Crystal  Space group  Case  Method  Electron effective mass [m_e]
Li2HOCl  Pnma  -1.2% biaxial strain in the (001) plane  DFT (PBEsol)  0.57
NiWO4  P2/c  -1.5% biaxial strain in the (001) plane  DFT (PBE)  0.84
HfO3Zn  R32  -  DFT (PBEsol)  0.36
CaHf2O6Pb  I-42m  -  SCAN  0.45